First-principles data

* hexagonal Zr (space group P6₃/mmc, hexagonal), B–vacancy complex, vacancies in equilibrium, under 1 bar each of B2H6 and H2, if no compound forms: r²SCAN (remark: not checked against measurements; a site further from the vacancy may bind it more; beyond the dilute limit, so only a formal value) base-10 logarithm of the solid solubility of boron at 800 °C in atoms per matrix atom -1.4
* Ti2AlN (space group P63/mmc), interstitial B, under 1 bar each of B2H6 and H2, if no compound forms: RPBE on rescaled r²SCAN geometries (remark: not checked against measurements) base-10 logarithm of the solid solubility of boron at 100 °C in atoms per matrix atom -7.6, base-10 logarithm of the solid solubility of boron at 400 °C in atoms per matrix atom -2.0
* cubic Fe (space group Im-3m, cubic), B–vacancy complex, ferromagnetic, vacancies in equilibrium, under 1 bar each of B2H6 and H2, if no compound forms: RPBE (remark: not checked against measurements; beyond the dilute limit, so only a formal value) base-10 logarithm of the solid solubility of boron at 100 °C in atoms per matrix atom -1.2, base-10 logarithm of the solid solubility of boron at 400 °C in atoms per matrix atom 2.3, base-10 logarithm of the solid solubility of boron at 800 °C in atoms per matrix atom 4.0